First-principles data

Q: What does r2SCAN give for an O atom (bonded to 3 In and 1 Zn; 3.85 Å from the defect) at interstitial H (charge +1; as a hydroxyl; nearest metals Ga at 2.4 Å, In at 2.6 Å, In at 2.6 Å, In at 2.9 Å and Ga at 3.2 Å) in amorphous In-Ga-Zn oxide (In:Ga:Zn = 4:1:1) (remark: such values missed their lab check; a learned potential made the glass)?
A: The ¹⁷O quadrupolar coupling constant C_Q is -4.39 MHz and the asymmetry parameter of the nuclear quadrupole interaction is 0.44.

Q: What does HSE06 give for N on O's site in InGaZnO4 (space group P2/m) (with its cations ordered, on the O site with 2 Ga + 2 Zn neighbours at a mean 1.99 Å, net spin 2 μB at charge +1 and 1 μB at charge 0, in a metastable form at charge 0) (remark: one charge is never the lowest (negative U); such values missed their lab check)?
A: The PL FWHM (0 K, electron capture, initial charge +1) is 0.47 eV.

Task: estimate the r²SCAN+rVV10//rev-vdW-DF2 result for the surface reaction CH₃NC(CH₃)NCH₂* + O* ⟶ CH₃NC(CH₃)NCH* + OH* on the Ru(0001) slab (remark: the same calculation in rev-vdW-DF2 missed its lab check).
Answer: ΔE‡ from the separately adsorbed reactants 1.61 eV

Q: What does ωB97M-V/SMD//B3LYP-D4 give for the first transition state in the aqueous cleavage of the Si-N bond of Si(OH)3-NH2 (a cluster model of silicon nitride) by acid hydrolysis with H3O⁺ (no further explicit waters, etchant at 1 mol/L, associative path; at this point: Si-O forms)?
A: The Wiberg bond index of the Si–N bond to the leaving group is 0.53, the net atomic charge of the silicon centre from intrinsic atomic orbitals is 1.94 e, the q_IAO(leaving N) is -0.79 e and the WBI(Si–O, forming) is 0.11.

Q: What does r²SCAN+rVV10 give for the reconstructed hydroxylated (0001) surface of hexagonal La₂O₃ with 10.0 of its OH groups per nm² replaced by bromine (1.20 nm² supercell) (remark: a rebuilt layer, which a real surface needn't reach; from a provisional projection)?
A: The ICOHP before modification, averaged over the intact back bonds between O and lifted surface La bound to 5 added Br is -3.29 eV and the average ICOHP of the intact La–O back bonds after modification for a lifted surface La atom bonded to 5 added Br is -4.89 eV.

Task: estimate the ωB97M-V//ωB97X-D3(BJ) result for removal of one neutral bromine atom from GeCl₃Br⁺ in vacuum to leave GeCl₃⁺ (remark: not checked against measurements).
Answer: dissociation energy at 0 K 0.76 eV

Task: estimate the ωB97M-V//ωB97X-D3(BJ) result for the gas-phase dissociative ionization e⁻ + HfHCl → HfCl + H⁺ + 2 e⁻ (remark: not checked against measurements; spin-contaminated).
Answer: minimum energy thermochemically required for the reaction at 0 K 16.33 eV

Q: What does ωB97M-V//ωB97X-D3(BJ) give for the gas-phase reaction HfCpCl3 + cyclo[OSiH2OSiH2] → Hf(OSiH2OSiH2(cyclo[CHCHCHCHCH]))Cl3 (second reactant: a molecular model of a siloxane ring of two Si; surface modeled: silica)?
A: The Eckart tunneling correction factor for the highest transition state at 100 °C is 1, the Eckart tunneling correction factor for the highest transition state at 200 °C is 1, the Eckart tunneling correction factor for the highest transition state at 300 °C is 1 and the Eckart tunneling correction factor for the highest transition state at 400 °C is 1.

Task: estimate the r2SCAN result for a ruthenium interstitial in m-hafnium(IV) oxide (total spin moment of 1 μB in the +3 charge state and 2 μB in the +2 charge state) (remark: a lower electronic state was found; the spin is unsure; such values missed their lab check).
Answer: PL FWHM (0 K, electron capture, initial charge +3) 0.63 eV

Task: estimate the RPBE on rescaled r²SCAN geometries result for hydrogen interstitial migration in tungsten mononitride (WN) (space group Pm3̄m) (remark: not checked against measurements).
Answer: migration energy for three-dimensional diffusion excluding zero-point energy 1.70 eV and Em for 3D diffusion (incl. r2SCAN ZPE) 1.65 eV

Q: What does HSE06 give for the fluorine–nitrogen complex (Fᵢ–N_O) in alpha-quartz silicon(IV) oxide (space group P3₂21) (charge -1, spin 1/2, about C1 symmetry, nucleus: F with 1 Si at 1.72 Å, part of the defect, 2.22 Å from the atom with the most spin) (remark: in a test radical the isotropic part was over 25% off the all-electron value)?
A: The isotropic part of the fluorine-19 hyperfine coupling is 210 MHz and the anisotropic ¹⁹F hyperfine constant b (A∥ = a + 2b) is 161 MHz.

Task: estimate the one-shot HSE06 on r²SCAN+rVV10 orbitals and geometries result for an isolated slab with 3 metal-atom layers built from bulk ferroelectric Pca21 ZrO₂ in the (111) orientation (polar axis [001], positive face: F⁻ added, negative face: O → F, 1 each per 46 Å²) (remark: not checked against measurements; the k-mesh can miss a band edge).
Answer: electron affinity (EA) based on the bulk conduction band edge, on the face with positive polarisation charge 2.73 eV and bulk-based EA of the negatively polarized surface 2.41 eV